First-principles data

[PBEsol] Co2FeAl in Fm-3m, substitutional Zn impurity at the Al site, 1 out of 8: density of states within about 0.4 eV of the Fermi level = 0.437 states/eV per atom, spin polarisation near the Fermi level = 2.20 %, net spin moment of the cell = 38.85 μB, largest spin moment on one atom = 2.729 μB
[PBEsol] MnZnGa2 in P4/mmm, substitutional Cu impurity at the Zn site, 1 out of 8: density of states within about 0.4 eV of the Fermi level = 0.342 states/eV per atom, net spin moment of the cell = 0.000 μB, largest spin moment on one atom = 2.926 μB
[WC] MnAu4Al2 in I4/mmm, substitutional Cu impurity at the Mn site, 1 out of 4: density of states within about 0.4 eV of the Fermi level = 0.399 states/eV per atom, spin polarisation near the Fermi level = -3.91 %, net spin moment of the cell = 3.221 μB, largest spin moment on one atom = 3.486 μB
[r²SCAN] TiNb2N3 in P-6m2: density of states within about 0.4 eV of the Fermi level = 0.418 states/eV per atom
[PBEsol] HfPd3Al2 in P-3m1, substitutional In impurity at the Pd site (next to 7 Al, 1 Hf and 6 Pd), 1 out of 18: density of states within about 0.4 eV of the Fermi level = 0.466 states/eV per atom
[rVV10] Ta2Se in P4/nmm, Ge substituting for Ta (13-fold site), 1 in 16: density of states within about 0.4 eV of the Fermi level = 0.506 states/eV per atom
[AM05] Mg4Sc3Ag in P4/mmm, Hf substituting for Sc (14-fold site), 1 in 12: density of states within about 0.4 eV of the Fermi level = 0.845 states/eV per atom
[r²SCAN] Ti2In3 in P4/m, Zr substituting for Ti, 1 in 12: density of states within about 0.4 eV of the Fermi level = 0.592 states/eV per atom